Computed values

## Ge3SeS5 (space group Cc)
r²SCAN results
electronic dielectric permittivity εel (r2SCAN meta-GGA): 4.81

## AuRb₂Sb (space group Cmcm)
r²SCAN results
E_form: -0.61 eV atom⁻¹